DFT results

LDA run on yttrium indium nitride Y2InN3 [P-3m1], fixed Sc2InN3 cell (remark: doubtful: the gap is so narrow that the bands may be inverted) finished: direction-averaged hole mass m_h (harmonic mean) = 0.389 m_0
LAK run on yttrium aluminum oxide Y3AlO6 [R-3] (remark: doubtful) finished: direction-averaged hole mass m_h (harmonic mean) = 2.195 m_0
GLLB-SC run on NaNbO3 (sodium niobate) [Amm2], -3% [010] uniaxial strain (remark: doubtful) finished: direction-averaged hole mass m_h (harmonic mean) = 1.682 m_0
PBEsol run on In3Ga2P4As [R3m], at 4 GPa finished: direction-averaged hole mass m_h (harmonic mean) = 0.148 m_0
PBE run on ordered W0.25Mo0.75O3 [Pm], shear strain of +3.6% between the [100] and [001] directions finished: direction-averaged hole mass m_h (harmonic mean) = 1.799 m_0
PBEsol run on Cd6Se5Te [Cm], (010) in-plane biaxial strain of +0.75% (remark: doubtful: the gap is so narrow that the bands may be inverted) finished: direction-averaged hole mass m_h (harmonic mean) = 0.125 m_0
PW91 run on Ga4Al4P3As5 [Pm], +1.6% [010] uniaxial strain finished: direction-averaged hole mass m_h (harmonic mean) = 0.239 m_0
rev-vdW-DF2 run on ordered Cd0.25Zn0.75S [P-43m] finished: direction-averaged hole mass m_h (harmonic mean) = 0.337 m_0, isotropic shear modulus μ (Hill approximation) = 21.92 GPa, E_VRH = 59.29 GPa, C11 = 87.21 GPa, C12 = 56.93 GPa
PBEsol run on aluminum yttrium nitride Al5YN6 [P4/mmm] finished: direction-averaged hole mass m_h (harmonic mean) = 0.218 m_0
PBE+D3(BJ) run on SnCl4 (tin tetrachloride) [P2/c] (remark: doubtful) finished: direction-averaged hole mass m_h (harmonic mean) = 2.005 m_0
PBEsol run on ordered ZrS1.25Se0.75, 2D form finished: direction-averaged hole mass m_h (harmonic mean) = 0.206 m_0
PBE run on strontium lanthanum indium oxide SrLaInO4 [I4mm] finished: direction-averaged hole mass m_h (harmonic mean) = 0.756 m_0